Simulation summary

- a-SiO_x with x = 1.75 (simulation cell: Si40O70), reaction Si-O + HBr → Si-Br + H-O of one molecule with one Si-O bond, a single 1.64 Å bond, picked for its low product energy, between the attacked Si (bound to 4 O) and the leaving O (bound to 2 Si, bond angle 128°): r²SCAN+rVV10 (remark: the glass is a bond-switching model; other bonds change too; a higher saddle may lie on the way) ΔE_ZPE at the TS (vs. free gas + empty glass) 0.06 eV
- amorphous SiO2 structure of typical density obtained via bond-switching moves, reaction Si-O + HBr → Si-Br + H-O of one molecule with one Si-O bond, local geometry of one site selected for a low transition state: Si–O 1.64 Å, Si–O–Si 113°, 4 O nearest neighbours at the attacked Si, 2 Si at the leaving O: r²SCAN+rVV10 (remark: the glass is a bond-switching model; the highest of 2 saddles; rough, as the saddle's unstable mode wasn't resolved) ΔE_ZPE at the TS (vs. free gas + empty glass) 0.12 eV